DFT results

ωB97M-V/SMD//B3LYP-D4 predicts that the SiH2(OH)-Si(OH)3 + HO2⁻ reaction in water (Si–Si bond oxidation, silicon cluster model) (multistep oxidation in 1 M etchant with 3 extra explicit solvent waters) (remark: this method missed its lab check; the change with temperature is unreliable) has an effective activation Gibbs energy at 80 °C (maximum rise above the lowest preceding minimum, reactants included) of 33.2 kJ/mol and a base-10 logarithm of the per-bond Eyring rate in s⁻¹ at 80 °C and an etchant concentration of 1 mol L⁻¹ of 8.0.

r2SCAN+rVV10 gives Y–Gd co-doped polar o-phase Hf0.5Zr0.5O2 (Pca2_1) with Y on 3.12% and Gd on 3.12% of cation sites, compensated by vacancies on 1.56% of O sites (stress-free, one Hf15Zr15YGdO63 SQS, homogeneous ferroelectric reversal, oxygen shifting across the cation planes via the Pbcm phase) (remark: not checked against measurements) a ferroelectric switching barrier of 144.0 meV per formula unit, an energy of the switched state relative to the initial state, with the dopant sites unchanged of 3.4 meV per formula unit and a switched charge density along c divided by two (Ps) of 66.1 μC cm⁻².

HSE06 gives intact In–O bond near the amorphous Al2O3/amorphous In3GaZn2O8 interface (1.7 Å into the amorphous In3GaZn2O8 from interface 1, total charge 0, reaction: In-O + H2 → In-H + H-O) (remark: one path at one site in one model; not checked against measurements) an activation barrier in the forward direction of 0.45 eV, a reverse barrier of 0.07 eV and a reaction energy, ΔE of 0.38 eV.

HSE06 predicts that monoclinic P21/c HfO2 co-doped with Al (6.25%) and Nb (6.25%) on the cation sublattice (0 GPa, Hf28Al2Nb2O64 quasirandom supercell, single configuration) (remark: not checked against measurements) has a computed Eg (counting any defect levels) of 4.70 eV.

r2SCAN predicts that the 9 non-hydroxyl O atoms (those within 4 Å of the defect) at interstitial H (charge +1; as a hydroxyl; nearest metals Zn at 2.5 Å, Zn at 2.5 Å, In at 2.6 Å, Zn at 2.7 Å and Ga at 3.1 Å) in amorphous InGaZnO4 (a-InGaZnO4) (remark: not checked against measurements; a learned potential made the glass; includes a lasting rearrangement of the glass; without the cell's charged background, about 0.2 eV higher per unit of positive charge) has a mean initial-state O 1s core-level shift (CLS) in binding energy vs. the same atoms without the defect of -0.05 eV.

r2SCAN+rVV10 predicts that polar o-Hf0.5Zr0.5O2 with 6.25% of the cations replaced by Si ((001) epitaxial film, biaxial strain of -3%, alloy modelled by one Hf15Zr15Si2O64 SQS, spatially uniform switching by oxygen transit through the metal planes, via Pbcm) (remark: not checked against measurements) has a ferroelectric switching barrier of 134.8 meV per formula unit, an energy of the switched state relative to the initial state, with the dopant sites unchanged of 14.4 meV per formula unit and a switched charge density along c divided by two (Ps) of 73.3 μC cm⁻².

r2SCAN gives N_i in Ni3Si in Pm-3m, no. 221 (most favorable position, N 6-fold coordinated by Ni) a minimum N-Ni distance of 1.80 Å and a d(N–nearest ideal Ni site) of 1.73 Å.

rev-vdW-DF2 gives solid Ir(C12H21Si)(C2H4)2 (C12H21Si has SMILES Cc1c(C)c([Si](C)(C)C)[c-](C)c1C) (molecular crystal, space group P-1, Z = 2 in the primitive cell, hypothetical structure based on the Rh analogue) a mean distance between bonded iridium and carbon atoms of 2.195 Å, a shortest intermolecular d(H···H) of 2.10 Å, a min. intermol. C-H dist. of 2.75 Å, a shortest intermolecular d(C···C) of 3.45 Å and a min. intermol. Ir-C dist. of 4.29 Å.

HSE06-D3(BJ)//r2SCAN+rVV10 predicts that H2O adsorbed on a full inhibitor layer of butylamine (bound by BuNH2 + OH* → C4H10N* + H2O; 4.2 per nm²) on amorphous HfO2 with 6.7 OH/nm² (cell footprint 1.19 nm²) (remark: r2SCAN+rVV10 missed its lab check on layers' densities and losses; one patch of a glass that a learned potential made) has an E_ads of the molecule (negative = bound) of -0.79 eV.

ωB97M-V/SMD//B3LYP-D4 with 12 explicit outer waters gives [Ru(C6H5O7)(H2O)3] in water (octahedral, doublet, ligand bound by 1 alcohol O and 2 carboxyl O, protonated at carboxyl O; ligand, in any protonation state: citrate) a total outer-water charge (IAO) of 0.28 e.

r2SCAN+rVV10 predicts that the reaction [C2F3O2]* + MoO2Cl2 → Cl* + [C2F3O2]MoO2Cl* at a full inhibitor layer of CF3COOH (bound by CF3COOH + OH* → C2O2F3* + H2O; 3.6 per nm²), less one molecule per cell, on amorphous Al2O3 with 7.2 OH/nm² (cell footprint 1.11 nm²) (remark: one patch of a glass that a learned potential made; the slab has a lower form) has a transition-state Mo–O distance (reacting atoms) of 2.17 Å, a transition-state Cl–Al distance (reacting atoms) of 2.43 Å, a transition-state Mo–Cl distance (reacting atoms) of 2.63 Å and a transition-state O–Al distance (reacting atoms) of 2.64 Å.

LDA gives (Lu, F) co-doped anatase TiO2 (1 Lu_Ti + 1 F_O in 8 f.u.) (lowest in energy of the arrangements tried, cell shape and volume relaxed) (remark: the same calculation in r2SCAN+rVV10 missed its lab check; these methods wrongly put other TiO2 phases below rutile) an E_rel (rutile reference) of -30.6 meV per formula unit.

rev-vdW-DF2 predicts that an adlayer of dmbd on Ru(10-15) (1.35 nm² cell, dmbd: 2,3-dimethylbutadiene) has a work function at a coverage of 3.0 per nm² of 3.27 eV and an average Bader charge per adsorbate at a coverage of 3.0 nm⁻² of -0.52 e.

r2SCAN predicts that Sc_Al in wurtzite AlN in P63mc, no. 186 has a Bader charge on Sc for defect charge state q = 0 of 1.88 e.

r2SCAN+rVV10 gives Sn(NMe2)4 adsorbed on α-quartz SiO2(0001) with 9.7 geminal silanols per nm² (coverage 0.70 per nm², intact) (remark: at best metastable, as a reacted form is lower in r2SCAN+rVV10) a Q_Bader(adsorbate), net of 0.17 e and a vacuum level shift ΔE_vac due to adsorption of -1.05 eV.

transition-state theory on r2SCAN+rVV10 gives bis(ethylcyclopentadienyl)ruthenium adsorbed on a full inhibitor layer of 1,2,4-triazole (bound by triazole → C2H2N3* + ½ H2; 5.6 per nm²) on clean TiN(100) (cell footprint 1.78 nm²) (remark: not checked against measurements; with estimated vibrations) an activation energy of non-dissociative desorption at 250 °C (Arrhenius) of 0.89 eV, a log10 of the prefactor of molecular desorption in s⁻¹ at 250 °C of 18.2, a 150 °C rate constant for desorption as the intact molecule, as log10(k/s⁻¹) of 7.6, a 250 °C rate constant for desorption as the intact molecule, as log10(k/s⁻¹) of 9.7 and a 350 °C rate constant for desorption as the intact molecule, as log10(k/s⁻¹) of 11.0.